Computed values

Within r2SCAN, SrZrTeO$_{6}$ (space group P312) is found to have a heat capacity per unit mass at constant volume and 298 K of 0.420 J/g·K.
Within r2SCAN, Y3MgAlS7 (space group P63) is found to have a square of the largest thickness-shear coupling factor k of 2.0 %, a largest effective transverse piezoelectric coefficient of a clamped film of 0.39 C m⁻² and a largest energy harvesting figure of merit e$_{31}$,f²/ε of 1.1 GPa.
Within r²SCAN+rVV10, CdI2-type SiS$_{2}$ (space group P$\bar{3}$m1) is found to have a vib. free energy (50 K) of 56 meV atom⁻¹, a vib. free energy (100 K) of 55 meV atom⁻¹, a vib. free energy (200 K) of 47 meV atom⁻¹, a vib. free energy (298 K) of 30 meV atom⁻¹, a vib. free energy (600 K) of -59 meV atom⁻¹ and a vib. free energy (1000 K) of -234 meV atom⁻¹.
CuHg$_{2}$InS$_{4}$ (space group Pmn2$_{1}$) was studied in r2SCAN (remark: may be too low, without LO-TO splitting), where its highest phonon frequency ω$_{max}$ equals 317 1/cm.
Tl$_{3}$AsSe$_{3}$ (space group R3m) was studied in HSE06, where its high-frequency dielectric constant ε$_{∞}$ equals 10.1, its RI equals 3.17, its refractive index anisotropy (Δn) equals 0.202, its sub-bandgap reflectance equals 0.271 and its electronic polarizability α$_{e}$ equals 36.1 Å³ per formula unit. Experiment gives it a refractive index of 3.15 (single crystal, at 3390 nm, light polarisation listed as perpendicular, [100] acoustic wave).
ScInIrO6 (space group P-31c) (at 600 K) was studied in r2SCAN, where its lattice thermal conductivity along the a axis equals 4.9 W/mK, its κ$_{lat}$ (b axis) equals 4.9 W/mK and its phonon thermal conductivity parallel to c equals 4.0 W/mK.
Within HSE06 with spin–orbit coupling, holes in Ca2CuZn2P3 (space group P63/mmc) is found to have a thermopower at 600 K for a doping level of 1e+18 cm⁻³ of 541 uV/K, a thermopower at 600 K for a doping level of 1e+19 cm⁻³ of 345 uV/K and a thermopower at 600 K for a doping level of 1e+20 cm⁻³ of 162 uV/K.
Within r²SCAN+rVV10, BaIn$_{2}$Se$_{2}$S$_{2}$ (space group Cccm) (at T = 300 K) is found to have a frequency below which phonons contribute 50% of κ$_{L}$ in 100 nm grains of 39 1/cm and a frequency below which phonons contribute 90% of κ$_{L}$ in 100 nm grains of 112 1/cm.
Within r²SCAN+U, BaCo$_{3}$O$_{6}$ (space group C2/m) is found to have a V/N of 13 Å³ per atom.
SrSnV$_{2}$O$_{8}$ (space group C2/c) (at T = 600 K) was studied in r2SCAN, where its third-order force as a percentage of the second-order force for classical thermal displacements equals 21, its four-phonon scattering as a percentage of all scattering of heat-carrying phonons equals 24 and its coherence contribution to lattice thermal conductivity in percent equals 45.
Within r²SCAN with spin–orbit coupling, electrons in Ta3Sb(PO4)6 (space group R3) (remark: The electrons are so heavy that they may hop rather than move in bands, which the calculation assumes) is found to have a thermopower at 900 K for a doping level of 1e+18 cm⁻³ of -776 uV/K, a thermopower at 900 K for a doping level of 1e+19 cm⁻³ of -577 uV/K, a thermopower at 900 K for a doping level of 1e+20 cm⁻³ of -378 uV/K and a thermopower at 900 K for a doping level of 1e+21 cm⁻³ of -175 uV/K.
Na$_{2}$LiIrO$_{4}$ (space group P2/m) (at T = 300 K) was studied in r2SCAN, where its median group velocity v$_{g}$ of the heat carriers in the direction of maximum thermal conductivity equals 2.8 km/s and its median lifetime of heat-carrying phonons along the direction of highest thermal conductivity equals 4.3 ps.
Within r²SCAN+U and HSE06, Na$_{2}$MnSiO$_{4}$ (space group Pc) is found to have a 44 component of the elastic stiffness tensor in Voigt notation of 36.2 GPa, a 55 component of the elastic stiffness tensor in Voigt notation of 40.0 GPa, a 66 component of the elastic stiffness tensor in Voigt notation of 23.7 GPa, a 15 component of the elastic stiffness tensor in Voigt notation of -0.5 GPa, a 25 component of the elastic stiffness tensor in Voigt notation of -1.5 GPa and a 35 component of the elastic stiffness tensor in Voigt notation of 0.8 GPa.
Within r2SCAN, Cs$_{3}$Mo$_{2}$O$_{6}$F$_{3}$ (space group P6$_{3}$/mmc) is found to have a vib. free energy (50 K) of 55 meV atom⁻¹, a vib. free energy (100 K) of 50 meV atom⁻¹, a vib. free energy (200 K) of 32 meV atom⁻¹, a vib. free energy (298 K) of 5 meV atom⁻¹, a vib. free energy (600 K) of -115 meV atom⁻¹ and a vib. free energy (1000 K) of -330 meV atom⁻¹.
Within r²SCAN with spin–orbit coupling, electrons in ErOF (space group R-3m) is found to have a thermopower at 600 K for a doping level of 1e+18 cm⁻³ of -725 uV/K, a thermopower at 600 K for a doping level of 1e+19 cm⁻³ of -526 uV/K, a thermopower at 600 K for a doping level of 1e+20 cm⁻³ of -328 uV/K and a thermopower at 600 K for a doping level of 1e+21 cm⁻³ of -133 uV/K.
Within r2SCAN, EuCuSF (space group P4/nmm) is found to have a vib. free energy (50 K) of 31 meV atom⁻¹, a vib. free energy (100 K) of 27 meV atom⁻¹, a vib. free energy (200 K) of 6 meV atom⁻¹, a vib. free energy (298 K) of -25 meV atom⁻¹, a vib. free energy (600 K) of -163 meV atom⁻¹ and a vib. free energy (1000 K) of -404 meV atom⁻¹.
Within HSE06 with spin–orbit coupling, mobile holes (h⁺) in YZnInSe$_{3}$ (space group Cmcm) is found to have a thermopower at 300 K for a doping level of 1e+18 cm⁻³ of 497 uV/K, a thermopower at 300 K for a doping level of 1e+19 cm⁻³ of 300 uV/K, a thermopower at 300 K for a doping level of 1e+20 cm⁻³ of 122 uV/K and a thermopower at 300 K for a doping level of 1e+21 cm⁻³ of 20 uV/K.
Within r²SCAN+rVV10 and r²SCAN, CaGeSe$_{2}$ (space group Pm) is found to have a conduction-band Fröhlich electron–phonon coupling constant of 0.755, a polaron binding energy E$_{pol}$ (electron) of 17 meV, an electron polaron effective mass of 0.30 mₑ, a valence-band Fröhlich constant of 0.729, an E$_{b}$ (hole polaron) of 16 meV and an effective mass of the hole polaron of 0.31 mₑ.
Within HSE06 with spin–orbit coupling, conduction-band electrons in monoclinic As2CuO7Sc (space group #5) is found to have a thermopower at 900 K for a doping level of 1e+18 cm⁻³ of -538 uV/K, a thermopower at 900 K for a doping level of 1e+19 cm⁻³ of -341 uV/K and a thermopower at 900 K for a doping level of 1e+20 cm⁻³ of -159 uV/K.
ZnBe$_{3}$Te$_{4}$ (space group P$\bar{4}$3m) (at T = 600 K) was studied in r2SCAN, where its frequency below which phonons contribute 50% of κ$_{L}$ in 100 nm grains equals 76 1/cm and its frequency below which phonons contribute 90% of κ$_{L}$ in 100 nm grains equals 128 1/cm.
Within r²SCAN+U and HSE06, ZnMn$_{2}$O$_{4}$ (space group I4$_{1}$/amd) is found to have a static dielectric constant of 11.
Ru2O5 (space group C2/m) was studied in r2SCAN, where its heat capacity per unit mass at constant volume and 298 K equals 0.449 J/g·K.
Mobile holes (h⁺) in Ba(SCN)$_{2}$ (space group C2/c) was studied in HSE06 with spin–orbit coupling (remark: The holes are so heavy that they may hop rather than move in bands, which the calculation assumes), where its thermopower at 900 K for a doping level of 1e+18 cm⁻³ equals 854 uV/K, its thermopower at 900 K for a doping level of 1e+19 cm⁻³ equals 656 uV/K, its thermopower at 900 K for a doping level of 1e+20 cm⁻³ equals 457 uV/K and its thermopower at 900 K for a doping level of 1e+21 cm⁻³ equals 261 uV/K.
CoGe$_{2}$ (space group Cmce) was studied in r2SCAN, where its ω$_{p}$ equals 3.6 eV, its v$_{F}$,rms equals 0.46 ×10⁶ m/s, its electron–phonon coupling-weighted log-average phonon energy ħω_log equals 19 meV, its α²F(ω)/ω-weighted RMS phonon energy equals 22 meV, its EPC constant λ × second moment of the phonon energy ⟨ω²⟩ equals 110 meV² and its phonon energy at which the cumulative electron-phonon coupling λ(ω) reaches half its total equals 21 meV.